DFT results

At the r²SCAN level, Co3Hf (Cmcm, No. 63) shows a V/N of 12.9 A^3/atom.
At the r²SCAN level, CuGaSi2 (Cmmm, No. 65) shows a V/N of 17.0 A^3/atom.
According to r²SCAN, Bi2CaSe3Te (P3m1, No. 156) has a V/N of 30.5 A^3/atom.
At the r2SCAN+U level, Gd2Ni2O5 (P-1, No. 2) shows a V/N of 12.7 A^3/atom.